DFT results

1. C10H11CoNO8 (P21, No. 4): r2SCAN+rVV10 in-plane conduction-band effective mass 24 m_e, density-of-states mass of conduction electrons 14 m_e, Nc at 300 K 1.3e+21 cm^-3, CB1–CB2 separation within the CBM spin channel 0.10 eV, hole effective mass 18 m_e, in-plane hole mass 12 m_e